Simulation summary

Within DD-PBE0 on HSE06 geometries, the (S_{Ge} + C_{Ge}) complex in Ge (at the measured lattice, charge +1, spin 1/2, about C3v symmetry, nucleus: Ge with 4 Ge at 2.45 Å, 7.49 Å from the atom with the most spin, mean of 3 alike) (remark: the isotropic part lacks core polarization) is found to have an isotropic ⁷³Ge hyperfine coupling a of -1.22 MHz and an axial ⁷³Ge hyperfine coupling b (A∥ = a + 2b) of -0.44 MHz.